a-GaZnO (Ga:Zn = 1:2), Zn atom (bonded to 4 O at 1.91 to 2.12 Å) (the higher in coupling of 2 such), no defects, quench #7 / LAK on r²SCAN geometries (remark: such values missed their lab check; a learned potential made the glass) / zinc-67 quadrupolar coupling C_Q 26.0 MHz
amorphous In-Zn oxide (In:Zn = 1:2), Zn atom (bonded to 4 O; 2.27 Å from the defect) at interstitial H (charge -1; as a hydroxyl; nearest metals Zn at 2.3 Å, Zn at 2.4 Å, In at 2.8 Å, Zn at 3.0 Å and In at 3.0 Å) / HSE06 on r²SCAN geometries (remark: such values missed their lab check; a learned potential made the glass; it may ionize in a larger cell; metals trap two of the electrons, and in HSE06 such forms are almost never as stable as charge +1) / zinc-67 quadrupolar coupling C_Q 12.9 MHz
amorphous In-Ga-Zn oxide (In:Ga:Zn = 1:3:6), Zn atom (bonded to 4 O; 2.21 Å from the defect) at an O vacancy (charge +2; the missing O was bonded to 1 In and 3 Zn; nearest metals Zn at 2.2 Å, Zn at 2.2 Å, Zn at 2.3 Å, In at 2.4 Å and Zn at 3.0 Å) / HSE06 on r²SCAN geometries (remark: such values missed their lab check; a learned potential made the glass; includes a lasting rearrangement of the glass) / zinc-67 quadrupolar coupling C_Q 26.6 MHz
a-InZnO (In:Zn = 1:5), Zn atom (bonded to 4 O; 2.51 Å from the defect) at interstitial H (charge -1; as a hydroxyl; nearest metals Zn at 2.5 Å, Zn at 2.5 Å, Zn at 2.6 Å, Zn at 2.7 Å and In at 2.9 Å) / LAK on r²SCAN geometries (remark: such values missed their lab check; a learned potential made the glass; it may ionize in a larger cell; metals trap two of the electrons, and in HSE06 such forms are almost never as stable as charge +1; includes a lasting rearrangement of the glass) / zinc-67 quadrupolar coupling C_Q 21.0 MHz
a-GaZnO (Ga:Zn = 1:5), Zn atom (bonded to 4 O; 2.53 Å from the defect) at an O vacancy (charge +2; the missing O was bonded to 4 Zn; nearest metals Zn at 1.6 Å, Zn at 1.9 Å, Zn at 2.2 Å, Zn at 2.5 Å and Zn at 3.1 Å) / DFT-r2SCAN (remark: such values missed their lab check; a learned potential made the glass; includes a lasting rearrangement of the glass) / zinc-67 quadrupolar coupling C_Q 21.8 MHz / asymmetry ηQ of the quadrupole coupling tensor 0.35
a-GaZnO (Ga:Zn = 1:1), Zn atom (bonded to 4 O at 1.87 to 2.08 Å), no defects, quench #3 / r²SCAN with semicore states (remark: such values missed their lab check; a learned potential made the glass) / zinc-67 quadrupolar coupling C_Q -23.2 MHz
a-InZnO (In:Zn = 1:3), Zn atom (bonded to 4 O at 1.90 to 2.03 Å) (the 3rd highest in coupling of 4 such), no defects, quench #5 / r²SCAN with semicore states (remark: such values missed their lab check; a learned potential made the glass; the sign means little, as η is near 1) / zinc-67 quadrupolar coupling C_Q 22.9 MHz